Simulation summary

formula  system  method  remark  result
gaseous HfCl3(NHMe)  name: trichloro(methylamido)hafnium  ωB97M-V//ωB97X-D3(BJ)  -  cation relaxation energy (E_relaxed − E_neutral geometry) -0.60 eV; anion energy change on optimisation from the neutral molecule's geometry -0.64 eV
gaseous WCp(CO)2  name: dicarbonyl(cyclopentadienyl)tungsten  ωB97M-V//ωB97X-D3(BJ)  a ground state's spin is unsure  cation relaxation energy (E_relaxed − E_neutral geometry) -0.31 eV; anion energy change on optimisation from the neutral molecule's geometry -0.14 eV
gaseous HfPh(OMe)3  name: trimethoxo(phenyl)hafnium  ωB97M-V//ωB97X-D3(BJ)  -  energy of the optimised, rearranged cation relative to the vertically ionised molecule -0.71 eV
gaseous Pt(allyl)2  name: bis(allyl)platinum  ωB97M-V//ωB97X-D3(BJ)  -  cation relaxation energy (E_relaxed − E_neutral geometry) -0.35 eV